{"formula": "BiSbSeTe2", "sg": "Cm, monoclinic", "case": "(010) slab, slab thickness = 8.5 Å", "xc": "TPSS", "electron affinity [eV]": 4.17}
{"formula": "ordered As2Se1.5S1.5", "case": "isolated sheet", "xc": "LDA", "remark": "doubtful: it relaxed to a cell whose proportions differ from the given one's by over 8%", "electron affinity [eV]": 3.89}
{"formula": "MgPbSeTe", "sg": "R3m, rhombohedral", "case": "neutral antisite tellurium on the magnesium sublattice (TeMg), cell size N_atoms = 28", "xc": "HSEsol", "calculated widest gap near the Fermi level [eV]": 0.989, "calculated gap between filled and empty levels [eV]": 0.989}
{"formula": "CsMnSb", "sg": "P4/nmm", "case": "Bi substituting for Sb, 1 in 8", "xc": "r²SCAN", "calculated widest gap near the Fermi level [eV]": 0.952, "calculated gap between filled and empty levels [eV]": 0.952}
{"formula": "ordered CrBr0.5Cl2.5", "case": "isolated sheet", "xc": "PBE", "remark": "doubtful", "electron affinity [eV]": 4.50}
{"formula": "rutile germania", "case": "(001) slab, slab thickness = 4.4 Å", "xc": "rSCAN", "remark": "doubtful: it includes the strain energy of another functional's geometry", "surface energy [J/m2]": 2.67}
{"formula": "MoFe2B4 (molybdenum iron boride)", "sg": "Immm, orthorhombic", "xc": "r²SCAN", "density of states within about 0.2 eV of the Fermi level [states/eV per atom]": 0.402, "spin polarisation near the Fermi level [%]": -44.58, "largest spin moment on one atom [μB]": 1.185}
{"formula": "MoPt2-type Pt2V", "sg": "Immm, orthorhombic", "case": "(010) slab, slab thickness = 5.7 Å", "xc": "PBEsol", "density of states within about 0.2 eV of the Fermi level [states/eV per atom]": 1.487}
{"formula": "Mg4HfZrO8", "sg": "C2/m", "case": "neutral Hf-on-Mg antisite (4-fold site), 28-atom cell, from the pure elements", "xc": "PBEsol", "defect formation energy [eV]": 1.99}
{"formula": "calcium hydride chloride", "sg": "P63/mmc, hexagonal", "case": "(11-20) slab, slab thickness = 7.7 Å", "xc": "PBE+D3(BJ)", "calculated band gap [eV]": 3.34}
{"formula": "cadmium indium selenide", "sg": "I-42m, tetragonal", "xc": "MACE-MPA-0 (machine-learned potential)", "energy of formation [eV/atom]": -0.59}
{"formula": "SrRh2", "sg": "Fd-3m", "case": "neutral C interstitial, 24-atom cell", "xc": "optB88-vdW", "density of states within about 0.4 eV of the Fermi level [states/eV per atom]": 1.067}
{"formula": "Mg3Sn intermetallic", "case": "film, in (0001) orientation,, approx. thickness 10 Å, In instead of the outermost Mg", "xc": "revPBE", "remark": "doubtful", "density of states within about 0.2 eV of the Fermi level [states/eV per atom]": 0.473}
{"formula": "alpha-gallium(III) oxide", "sg": "R-3c, rhombohedral", "case": "substitutional indium on the gallium site (InGa), 1 of 16 replaced", "xc": "HSE06@PBE", "calculated widest gap near the Fermi level [eV]": 3.802, "calculated gap between filled and empty levels [eV]": 3.802, "measured": "undoped Ga2O3 (α, corundum, R-3c): band gap = 5.1 eV"}
{"formula": "titanium monoselenide", "sg": "Pnma, orthorhombic", "case": "(001) slab, slab thickness = 6.2 Å", "xc": "PBEsol", "work function [eV]": 4.00}
{"formula": "Pt4GeSi", "sg": "C2/m", "xc": "PBE", "lattice constant a [Å]": 7.356, "lattice constant b [Å]": 3.976, "lattice constant c [Å]": 7.368}
{"formula": "LiAuAsCl", "sg": "Pmmn", "xc": "PBE+D3(BJ)", "remark": "doubtful: the k-mesh, or the interpolation on it, may be too coarse", "density of states within about 0.2 eV of the Fermi level [states/eV per atom]": 0.162}
{"formula": "zinc-blende Si0.5Ge0.5", "sg": "F-43m, cubic", "case": "(110) slab, H-terminated 5.9 Å slab", "xc": "LDA", "calculated band gap [eV]": 1.44, "measured": "Si0.5Ge0.5 (alloy, amorphous): optical gap = 1.43 eV (film, hydrogenated a-Si,Ge:H, about 50 at.% Ge, magnetron sputtered, Tauc plot)"}
{"formula": "HfO2", "sg": "P42/nmc", "xc": "PBEsol", "highest zone-centre vibration of the computed cell [cm⁻¹]": 701.9}
{"formula": "GaAlNAs", "sg": "Pmm2, orthorhombic", "xc": "revPBE+D3(BJ)", "energy of mixing from Ga2NAs and Al2NAs in the P-4m2 structure [meV/atom]": -2.710}
{"formula": "ordered InP0.75Sb0.25", "sg": "P-43m, cubic", "case": "neutral antisite antimony on the phosphorus sublattice (SbP), relative to the pure elements, supercell of 32 atoms", "xc": "r²SCAN", "defect formation energy [eV]": 0.34}
{"formula": "ordered Ga0.5Al0.5Sb0.5As0.5", "sg": "R3m, rhombohedral", "case": "(11-20) slab, slab thickness = 6.3 Å", "xc": "r2SCAN+D3(BJ)", "remark": "doubtful: it includes the strain energy of another functional's geometry", "surface energy [J/m2]": 0.82}
{"formula": "rock-salt niobium monocarbide", "case": "(001) slab, slab thickness = 13.3 Å", "xc": "PBE", "work function [eV]": 3.69, "measured": "NbC (Fm-3m): work function = 3.8 eV"}
{"formula": "TaMoSe4", "sg": "Pmmn", "case": "sheet, 1 layer", "xc": "PBE+D3(BJ)", "energy of formation [eV/atom]": -0.61}